Computed values

formula, system, method, remark, result
clean (110) surface of tungsten, "reaction MoCl5 → MoCl4* + Cl* at a full inhibitor layer of 1,3-diisopropylimidazol-2-ylidene (bound by IiPr → C9H15N2* + ½ H2; 1.3 per nm²), less one molecule per cell,, 1.48 nm² surface unit cell", r2SCAN+rVV10, not checked against measurements, reaction energy (from the separated reactants to the adsorbed products) -6.99 eV
m-ZrO2(-111) hydroxylated with 4.5 bridging OH nm⁻², "reaction O-H* + MoO2Cl2 → O-MoO2Cl* + HCl at a full inhibitor layer of ethanol (bound by EtOH + OH* → C2H5O* + H2O; 4.5 per nm²), less one molecule per cell,, 1.33 nm² surface unit cell", optB88-vdW//r2SCAN+rVV10, not checked against measurements; the separated products may be too high, reaction energy (from the separated reactants to the separated products) -1.08 eV
AlH(CH3)2F + RhF5 → Rh(CH3)F5 + AlH(CH3)F reaction with all species adsorbed on Al/Rh-terminated RhAl(110), -, RPBE//rev-vdW-DF2, this method puts whole depositions too far uphill; a pose with a barely broken bond is lower, reaction energy (each species adsorbed separately) 0.57 eV
Cu2O(100) slab with 5.6 bridge-bonded OH per nm² (native Cu oxide model), "reaction AlMe3 → AlMe2* + Me* (AlMe3 = trimethylaluminium), 1.43 nm² surface unit cell", optB88-vdW//r2SCAN+rVV10, not checked against measurements, "reaction energy (from the separated reactants to the adsorbed products, with the surface annealed) -0.72 eV"
Si(110):F (1 F per top Si), "etch step (*Si)(*SiF)SiF2 + H(g) → (*Si)SiHF2 + *SiF• (H• breaking the Si-Si chain bond; once the site has reacted with 1 F2), 1.25 nm² supercell", HSE06-D3(BJ)//r2SCAN+rVV10 with a CCSD(T) cluster correction, not checked against measurements, reaction energy (from the separated reactants to the product) -1.26 eV
dissociation of cyclo[C(CC)CCCHCHCH]* into cyclo[CCCCHCHCH]* and C2* on Ru(10-15), -, RPBE//rev-vdW-DF2, not checked against measurements, reaction energy (each species adsorbed separately) -0.09 eV
the reaction CH3CH2CH2* → CH3CHCH2* + H* on N/Ti-terminated TiN(100), -, RPBE//rev-vdW-DF2, not checked against measurements, reaction energy (each species adsorbed separately) 0.83 eV
"loss of the cyclic CH2CHCHCHCHCH ligand from adsorbed Ir(cyclo-CH2CHCHCHCHCH) to the Ir(211) surface, leaving Ir*", -, RPBE//rev-vdW-DF2, this method puts whole depositions too far uphill, reaction energy (each species adsorbed separately) 0.01 eV